Calculated properties

With LC-ωPBE-D3(BJ)/SMD//B3LYP-D4, we obtain for HF(aq) + In(OH)2(NHInCl2(H2O))(H2O)(aq) → In(OH)2(NH2)(H2O)(aq) + InFCl2(H2O)(aq) (undissociated molecules at 1 mol/L in pure water, no explicit solvent) (remark: checked against only a few measurements; the continuum hydrates HF too weakly) a change in Gibbs energy on reaction at 25 °C of -24.2 kJ/mol. With ωB97M-V/C-PCM//B3LYP-D4, we obtain for the aqueous reaction H3PO4 + Ga(NH2)2(NH3)(NHGa(NH2)2(NH3)) → P(O)(OH)2(OGa(NH2)2(NH3)) + Ga(NH2)3(NH3) (undissociated molecules at 1 mol/L in pure water, no explicit solvent) (remark: checked against only a few measurements) a change in Gibbs energy on reaction at 25 °C of -111.4 kJ/mol.